Relaxed structures from a DFT study of the aqueous cleavage of the Ta-O bond of TaO(OH)2-OTaO(OH)2 (a cluster model of Ta2O5) by H3PO4; 4 further explicit waters

They can include metastable forms and fragments. Learned potentials proposed many of the starting structures.

The products' complex (15 H, 15 O, 1 P and 2 Ta atoms, singlet), relaxed in B3LYP-D4 in a continuum of water:
33
pbc="F F F"
O -2.804 -1.65 0.736
Ta -1.089 -1.352 1.504
O -1.505 0.777 0.977
O -1.633 -0.854 3.288
O -0.066 -1.403 -0.173
Ta 1.869 1.851 -0.958
O 3.002 3.179 -1.05
O 0.535 2.362 0.388
O 0.724 1.924 -2.532
O 2.88 0.207 -1.785
P 3.273 -0.556 -0.468
O 4.715 -0.832 -0.275
O 2.452 -1.897 -0.375
O 2.604 0.482 0.523
O -0.948 -0.226 -2.461
O -0.618 -3.157 1.95
O 0.781 -0.433 2.174
O -3.206 0.347 -1.081
H -0.729 1.376 0.775
H -1.357 -0.21 3.954
H 0.643 3.136 0.96
H 0.821 2.567 -3.251
H -0.889 -0.774 -3.259
H -0.374 -0.972 -1.013
H 1.444 -1.748 -0.311
H -2.505 0.179 -1.758
H -0.374 0.562 -2.625
H -3.194 -1.062 0.045
H -0.677 -3.553 2.833
H 0.812 0.076 2.999
H 1.478 -0.064 1.551
H -3.913 0.846 -1.516
H -2.15 0.87 0.232

An intermediate (15 H, 15 O, 1 P and 2 Ta atoms, singlet), relaxed in B3LYP-D4 in a continuum of water:
33
pbc="F F F"
O -2.964 -0.398 0.54
Ta -1.298 -0.37 1.47
O -1.321 1.807 1.887
O -1.96 -0.502 3.272
O -0.313 0.291 0.008
Ta 1.074 1.287 -0.965
O -0.14 1.579 -2.414
O 0.671 2.671 0.398
O 2.517 2.304 -1.669
O 1.723 -0.58 -1.736
P 2.58 -1.084 -0.512
O 3.97 -1.494 -0.823
O 1.839 -2.32 0.152
O 2.399 0.18 0.396
O -2.427 -0.007 -2.141
O -0.691 -2.205 1.19
O 0.725 -0.082 2.503
O -0.597 -1.995 -2.452
H -1.342 2.109 2.809
H -1.813 -0.107 4.142
H 1.194 3.484 0.454
H 3.321 2.836 -1.672
H -1.017 1.121 -2.417
H 0.247 -1.536 -2.241
H 0.906 -2.202 0.479
H -1.845 -0.794 -2.316
H -3.118 -0.033 -2.82
H -2.926 -0.258 -0.443
H -0.78 -2.885 1.876
H 0.981 -0.762 3.146
H 1.463 -0.016 1.84
H -0.484 -2.326 -3.356
H -0.574 2.287 1.415

An intermediate (15 H, 15 O, 1 P and 2 Ta atoms, singlet), relaxed in B3LYP-D4 in a continuum of water:
33
pbc="F F F"
O 2.625 1.662 -0.3
Ta 1.454 1.862 1.291
O -0.178 2.632 2.541
O 1.835 0.394 2.227
O -0.057 1.603 0.123
Ta -1.048 0.361 -0.974
O -2.678 0.586 -0.305
O 1.231 -0.001 -1.843
O -1.226 1.456 -2.58
O -0.095 -3.732 0.506
P 0.511 -2.371 0.487
O -0.473 -1.233 0.154
O 1.674 -2.293 -0.591
O 1.147 -2.059 1.89
O -1.88 -3.731 -1.561
O 2.457 3.313 2.109
O -1.411 -1.296 -2.364
O -2.588 1.686 2.228
H -0.023 2.886 3.464
H 1.438 -1.088 2.027
H 1.373 0.048 -2.801
H -0.528 1.483 -3.251
H 3.577 1.516 -0.185
H -1.602 -2.249 -2.07
H -1.614 -4.387 -2.223
H -2.658 1.274 1.33
H -2.797 0.972 2.85
H 1.858 0.645 -1.408
H 2.312 4.25 1.907
H 1.631 -1.463 -1.146
H -1.903 -1.12 -3.181
H -1.114 2.248 2.455
H -1.252 -3.852 -0.804

An intermediate (15 H, 15 O, 1 P and 2 Ta atoms, singlet), relaxed in B3LYP-D4 in a continuum of water:
33
pbc="F F F"
O -3.55 -1.994 0.638
Ta -1.866 -1.388 1.322
O -2.7 0.559 1.953
O -2.197 -1.847 3.163
O -1.355 -0.247 -0.207
Ta -0.021 0.392 -1.372
O -1.024 0.401 -2.996
O -0.087 2.223 -0.691
O 1.578 1.357 -2.638
O 0.872 -1.375 -1.967
P 1.955 -1.527 -0.803
O 3.37 -1.462 -1.306
O 1.642 -2.712 0.079
O 1.525 -0.144 -0.092
O -1.544 2.822 1.496
O -0.8 -2.852 0.838
O 0.027 -0.458 2.137
O 4.078 1.017 -1.971
H -3.107 0.619 2.831
H -2.257 -1.309 3.966
H 0.539 2.909 -0.967
H 1.552 1.099 -3.573
H -0.97 2.656 0.703
H 3.921 0.076 -1.675
H 0.18 -2.844 0.543
H 4.343 1.499 -1.173
H -0.93 3.044 2.213
H -3.787 -2.055 -0.3
H 2.55 1.3 -2.358
H 0.441 -0.937 2.873
H 0.727 -0.324 1.444
H -2.234 1.447 1.776
H -0.869 0.055 -3.887

An intermediate (15 H, 15 O, 1 P and 2 Ta atoms, singlet), relaxed in B3LYP-D4 in a continuum of water:
33
pbc="F F F"
O 1.022 -1.421 -2.99
Ta 1.831 -0.158 -1.742
O 1.56 1.485 -2.724
O 3.692 -0.344 -2.221
O -0.19 0.223 -1.028
Ta -1.691 -0.963 -0.095
O -3.014 0.039 -1.063
O -2.914 -1.981 0.935
O -1.094 -2.328 -1.291
O -0.133 -1.356 1.339
P -0.275 -0.023 2.156
O 0.95 0.826 2.201
O -0.703 -0.363 3.637
O -1.502 0.561 1.383
O -2.859 -1.956 3.662
O 2.256 1.283 -0.097
O 1.962 -1.416 -0.302
O 1.462 3.716 -1.039
H 1.384 2.388 -2.392
H 4.173 0.234 -2.832
H -3.641 -1.576 4.096
H -0.385 -2.203 -1.961
H -2.847 0.737 -1.714
H 0.662 4.098 -0.645
H -1.51 -0.951 3.704
H -2.715 -2.812 4.099
H -0.364 1.173 -0.952
H 0.638 -1.12 -3.828
H 2.032 2.222 -0.314
H 1.314 -1.495 0.438
H 2.089 4.454 -1.113
H 1.805 1.085 0.775
H -2.998 -2.06 1.918

An intermediate (15 H, 15 O, 1 P and 2 Ta atoms, singlet), relaxed in B3LYP-D4 in a continuum of water:
33
pbc="F F F"
O 1.83 1.76 -0.167
Ta 1.124 1.562 1.961
O 0.066 3.606 1.4
O 1.951 -0.007 2.157
O -0.544 0.966 1.021
Ta -1.346 -0.014 -0.352
O -2.933 -0.619 0.556
O 0.22 0.299 -1.66
O -2.269 1.409 -1.299
O 0.8 -3.921 -0.448
P 1.018 -2.484 -0.116
O -0.283 -1.689 0.135
O 1.773 -1.723 -1.282
O 1.91 -2.369 1.173
O -1.532 -3.941 -1.898
O 2.62 2.793 2.267
O -2.083 -1.365 -2.007
O 0.253 1.762 3.691
H -3.677 -1.15 0.239
H 1.956 -1.427 1.578
H 0.046 0.561 -2.575
H -1.876 1.963 -1.989
H 1.999 2.659 -0.491
H -1.855 -2.348 -1.979
H -0.675 -4.035 -1.41
H 1.269 1.291 -0.852
H 0.27 1.043 4.34
H 0.25 4.394 1.937
H 2.621 3.73 2.028
H 1.263 -0.891 -1.561
H -1.894 -1.063 -2.91
H -0.898 3.572 1.288
H -1.371 -4.323 -2.775

An intermediate (15 H, 15 O, 1 P and 2 Ta atoms, singlet), relaxed in B3LYP-D4 in a continuum of water:
33
pbc="F F F"
O 1.041 -2.661 1.213
Ta -0.358 -2.17 -0.031
O -1.003 -3.847 -0.651
O -1.694 -2.013 1.424
O -0.126 -0.166 0.13
Ta 0.135 1.209 1.745
O 0.49 2.591 2.958
O 1.522 -0.004 2.318
O -1.332 0.363 2.615
O -1.014 2.341 0.52
P -1.306 2.575 -1.009
O -2.526 3.402 -1.218
O 0.022 3.37 -1.521
O -1.205 1.232 -1.715
O 0.904 -1.988 -1.556
O 2.781 -0.019 -1.095
O -1.975 -1.367 -1.43
O 1.708 1.925 0.326
H -1.637 -4.199 -1.291
H -2.352 -2.679 1.669
H 1.556 -0.936 2.024
H -1.614 -0.537 2.296
H -2.103 -1.852 -2.262
H 1.91 -2.941 0.882
H 1.378 2.576 -0.33
H 1.039 -2.667 -2.232
H 0.001 4.322 -1.325
H 2.12 -0.719 -1.325
H 3.133 0.292 -1.942
H 0.724 3.429 3.374
H -1.904 -0.407 -1.664
H 2.137 1.19 -0.218
H -0.449 0.357 -0.678

An intermediate (15 H, 15 O, 1 P and 2 Ta atoms, singlet), relaxed in B3LYP-D4 in a continuum of water:
33
pbc="F F F"
O -3.378 0.753 0.269
Ta -2.028 -0.2 1.266
O -2.429 -2.002 0.68
O -3.056 -0.301 2.894
O -0.792 -0.13 -0.517
Ta 0.143 1.41 -1.632
O 1.04 2.598 -2.815
O -1.03 0.826 -3.066
O -0.931 2.674 -0.687
O 1.565 1.438 -0.226
P 2.38 0.525 0.757
O 3.759 1.304 1.005
O 2.643 -0.793 0.054
O 1.707 0.474 2.103
O 1.432 -0.305 -2.223
O -0.284 -1.237 2.115
O -0.986 1.352 1.816
O 1.029 -2.937 0.565
H -1.883 -2.794 0.581
H -3.624 -1.045 3.147
H 1.959 -0.657 -1.439
H -1.07 2.502 0.272
H 1.313 2.665 -3.74
H 0.086 -1.988 1.564
H -0.021 1.329 1.986
H 1.006 -1.059 -2.662
H -0.804 -0.987 -0.97
H -3.202 1.165 -0.591
H 0.507 -0.631 2.235
H 4.333 1.358 0.221
H 0.566 -3.15 -0.26
H 1.653 -2.205 0.329
H -1.605 0.047 -3.03

An intermediate (15 H, 15 O, 1 P and 2 Ta atoms, singlet), relaxed in B3LYP-D4 in a continuum of water:
33
pbc="F F F"
O 1.159 -1.322 -1.376
Ta 2.116 0.292 -0.251
O 1.788 1.22 -1.896
O 3.964 -0.094 -0.511
O -0.307 0.602 0.126
Ta -1.742 -1.119 0.994
O -3.054 -2.231 1.817
O -2.883 -0.401 -0.427
O -0.572 -2.297 0.358
O -1.158 -0.211 2.627
P -0.232 0.879 3.33
O -0.024 1.985 2.3
O 1.15 0.105 3.558
O -0.775 1.269 4.658
O 0.084 -0.175 -3.523
O 2.217 1.803 0.891
O 1.855 -1.017 1.184
O -1.661 1.294 -2.081
H 1.306 0.916 -2.692
H 4.478 0.273 -1.248
H -0.697 0.337 -3.202
H 0.477 -1.825 -0.846
H -3.113 -3.196 1.738
H -2.353 0.751 -1.631
H 1.506 -0.295 2.718
H -0.108 -0.477 -4.423
H -0.697 1.017 -0.694
H 0.725 -1.053 -2.232
H 1.479 2.023 1.526
H 1.203 -1.741 1.16
H -0.317 1.303 0.857
H -2.049 2.167 -2.245
H -3.766 -0.778 -0.565

An intermediate (15 H, 15 O, 1 P and 2 Ta atoms, singlet), relaxed in B3LYP-D4 in a continuum of water:
33
pbc="F F F"
O -3.187 -0.23 1.81
Ta -1.263 -0.27 2.09
O -1.063 1.627 2.017
O -1.187 -0.644 3.958
O -1.121 0.166 -0.29
Ta 0.407 1.622 -1.46
O -1.029 1.704 -2.721
O -0.55 2.948 -0.319
O 1.566 2.703 -2.53
O 1.06 -0.175 -1.966
P 0.892 -1.746 -1.936
O 0.707 -2.164 -3.475
O -0.44 -2.056 -1.28
O 2.117 -2.389 -1.363
O 2.257 -2.434 1.321
O -1.119 -2.062 1.408
O 0.884 -0.263 1.843
O 1.609 1.562 0.124
H -1.97 1.901 -2.819
H -1.189 0.028 4.658
H -1.379 3.307 -0.669
H 2.469 2.918 -2.248
H -2.012 0.462 -0.547
H 2.221 -2.476 0.327
H -0.984 -0.753 -0.737
H 1.534 -2.172 -3.986
H 1.806 -3.236 1.627
H -3.673 0.608 1.831
H -0.792 -2.327 0.521
H 1.377 -1.126 1.663
H 1.239 0.424 1.204
H 1.675 2.337 0.703
H -0.862 2.208 1.24

The products' complex (15 H, 15 O, 1 P and 2 Ta atoms, singlet), relaxed in B3LYP-D4 in a continuum of water:
33
pbc="F F F"
O -3.55 -0.868 2.834
Ta -1.649 -0.784 2.508
O -1.632 0.915 1.673
O -1.027 -0.239 4.245
O -2.067 -1.537 0.4
Ta 0.922 1.742 -1.212
O 0.443 2.085 -3.074
O -0.756 2.383 -0.453
O 1.962 3.344 -1.087
O 0.342 -0.154 -1.456
P 0.796 -1.648 -1.628
O -0.018 -2.188 -2.907
O 0.271 -2.464 -0.469
O 2.279 -1.682 -1.897
O 2.863 0.854 -1.932
O -1.362 -2.675 2.774
O 0.433 -0.933 1.768
O 1.529 1.108 0.595
H 0.009 1.459 -3.671
H -0.935 0.692 4.502
H -1.468 2.726 -1.014
H 2.908 3.541 -1.131
H -2.33 -0.836 -0.218
H 3.172 1.168 -2.797
H -1.263 -1.974 -0.013
H 0.284 -1.812 -3.752
H 2.789 -0.154 -1.988
H -4.149 -0.122 2.676
H -0.909 -3.354 2.255
H 0.532 -1.617 1.056
H 0.849 -0.102 1.373
H 2.059 1.697 1.152
H -1.325 1.427 0.886

The reactants' complex (15 H, 15 O, 1 P and 2 Ta atoms, singlet), relaxed in B3LYP-D4 in a continuum of water:
33
pbc="F F F"
O 0.126 -3.582 -0.456
Ta 0.582 -1.855 -1.198
O 2.358 -1.683 -0.603
O 0.92 -2.565 -2.971
O -0.291 -0.883 0.236
Ta -1.675 -0.002 1.256
O -2.776 -0.166 -0.432
O -0.334 0.644 2.6
O -3.088 1.081 2
O 3.488 0.372 0.487
P 2.672 1.603 0.755
O 2.04 1.601 2.206
O 1.596 1.925 -0.266
O 3.731 2.804 0.839
O 0.954 0.172 -2.082
O -1.4 -1.499 -2.1
O -2.244 -1.606 2.17
O -0.97 1.891 0.235
H 2.823 -0.89 -0.18
H 3.333 3.679 0.985
H -0.659 1.192 3.331
H -3.726 1.782 1.816
H -0.152 -3.683 0.467
H -1.384 2.041 -0.63
H -1.504 -1.298 -3.043
H 1.237 0.871 -1.409
H 1.113 1.194 2.305
H 0.381 -2.615 -3.772
H -2.044 -0.924 -1.557
H 0.224 0.558 -2.592
H -1.762 -2.444 2.093
H 0.024 1.947 0.082
H -3.591 0.335 -0.572
